| compound | symmetry | case | functional | remark | result |
|---|---|---|---|---|---|
| SbNF8 | Cm, no. 8 | - | the Bethe-Salpeter equation (on r2SCAN's bands) | - | BSE binding energy of the lowest singlet exciton 1.654 eV |
| BaZnAsH | P4/nmm, no. 129 | temperature: 300 | PET-OMat, anharmonic (SCPH), on a structure that the potential relaxed and DFT didn't | - | lowest static phonon frequency in the supercell at room temperature (SCPH, machine-learned potential) 36 cm-1; lowest cell-doubling ω_static (SCPH, 300 K, MLIP) 36 cm-1; static SCPH frequency of the lowest zone-center optical mode (when polar) at room temperature using an MLIP 66 cm-1; σ^A(300 K) from SCPH using an ML potential 0.32; vibrational free energy at room temperature from SCPH with a machine-learned potential -5.7 meV atom⁻¹; dynamical stabilization temperature (SCPH, machine-learned potential) 0.0 K |
| NbMoS3 | P21/m, no. 11 | - | DFT-r2SCAN | - | volume per atom 17.4 Å³ per atom |
| K3Co(OH)6 | R-3c, no. 167 | - | r2SCAN+rVV10 | - | net magnetic moment μ 0.00 μB/atom |
| LaAgSn2 | P4/mmm, no. 123 | - | DFT-r2SCAN | - | net magnetic moment μ 0.00 μB/atom |
| CsCrSnSe4 | Pm, no. 6 | - | r2SCAN+rVV10 | or more | maximum eigenvalue of the hole effective-mass tensor 50 m0 |
| CsInBr3 | Fm-3m, no. 225 | - | DFT-HSE06 | - | calculated lowest direct bandgap 1.82 eV |
| Pt2ZrAl | P63/mmc, no. 194 | - | DFT-PBEsol | - | ρ(300 K) 25.0 μΩ-cm |